Simulation summary

crystal; space group; case; functional; electron affinity [eV]
Ca2Ge3O8; C2/m; (110) face, d_slab = 15.4 Å; r²SCAN; 3.28